First-principles data

C21H14F2OS [P21]
functional: r2SCAN+rVV10
electron band mass: 3.00 m0

C9H11FN2O3 [No. 2]
functional: r2SCAN+rVV10
number of electrons in occupied 2p states per C atom: 2.6
occupied C 2p band center relative to the valence band maximum: -4.61 eV
number of electrons in occupied 1s states per H atom: 0.7
occupied H 1s band center relative to the valence band maximum: -4.66 eV
number of electrons in occupied 2p states per O atom: 4.6
occupied O 2p band center relative to the valence band maximum: -3.17 eV